Task: estimate the PBEsol result for monoclinic Rb2Cu2HfTe4 in C2/m, #12.
Answer: near-Fermi-level density of states (DOS, window half-width ≈ 0.2 eV) 0.117 states/eV per atom

Task: estimate the HISS result for the Ge_P defect in tetragonal AgCuPS4 in I-4, #82 (1 out of 5).
Answer: near-Fermi-level density of states (DOS, window half-width ≈ 0.4 eV) 0.487 states/eV per atom

Task: estimate the r2SCAN result for Sb substituting for Ge in BaAuAl2Ge in I4mm (1 in 5).
Answer: near-Fermi-level density of states (DOS, window half-width ≈ 0.4 eV) 0.298 states/eV per atom

Task: estimate the LDA result for the Sb_Se defect (site 1 of 3) in orthorhombic W2SSe3 in Pmm2, #25 (1 out of 12) (remark: doubtful: it includes the strain energy of another functional's geometry).
Answer: substitution energy E_sub 2.20 eV

Q: What does r2SCAN give for tetragonal Mg5Ga4Al4 in I4/m, #87?
A: The near-Fermi-level density of states (DOS, window half-width ≈ 0.4 eV) is 0.338 states/eV per atom.

Q: What does LDA give for the V_Ge^× defect (next to 4 Si) in trigonal Ge3Si7C2 in P3m1, #156 (48-site supercell, all Δμ = 0 relative to the elemental phases) (remark: doubtful: it includes the strain energy of another functional's geometry)?
A: The E_form is 1.47 eV.

Task: estimate the PBEsol result for a (100)-oriented film of Ta4Co5 (film thickness ~12 Å, {110}-oriented with respect to the parent cubic axes, Ru in place of the outermost Co).
Answer: average nearest-neighbor distance 2.498 Å, thickness t measured between outermost atomic centres 11.24 Å and first-neighbor distance from a substitutional site to the film's host atoms 2.505 Å

Task: estimate the r2SCAN+rVV10 result for a sheet of Hf2VSnSe8 in P2/m (2 layers) (remark: not the ground state).
Answer: maximum local spin moment 1.203 Bohr magnetons

Task: estimate the PBEsol result for the rhombohedral Fe3Pt (0001) surface in R-3m, #166 (t_film = 3.4 Å).
Answer: E_vac − E_F 4.41 eV

Q: What does r2SCAN give for the hexagonal TiVInC (11-20) surface in P63mc, #186 (t_film = 4.6 Å)?
A: The calculated bandgap is 0.00 eV.

Q: What does r2SCAN+D3(BJ) give for the Bi_Se defect in trigonal InGa3Te3Se in P3m1, #156 (1 out of 4) (remark: doubtful)?
A: The substitution energy E_sub is 2.08 eV.

Q: What does PBEsol give for tetragonal Ba3Sr4 in I4/mmm, #139 (remark: without LO-TO splitting)?
A: The ω_max(Γ) is 97 cm⁻¹.

Q: What does LDA give for the F_O defect (next to 2 Pt) in orthorhombic Ca2PtO4 in Pbam, #55 (1 out of 16)?
A: The calculated energy gap between occupied and unoccupied states is 0.035 eV.

Task: estimate the HSE06 result for the Ba_K defect in tetragonal KCu4S3 in P4/mmm, #123 (1 out of 4).
Answer: near-Fermi-level density of states (DOS, window half-width ≈ 0.4 eV) 0.294 states/eV per atom

Q: What does PBEsol give for rhombohedral CuSiAsS in R3m, #160 (remark: without LO-TO splitting)?
A: The ω_max(Γ) is 548 cm⁻¹.

Task: estimate the r2SCAN result for the monoclinic Mg2AgInSe4 (010) surface in Cm, #8 (t_film = 4.3 Å).
Answer: IP 5.99 eV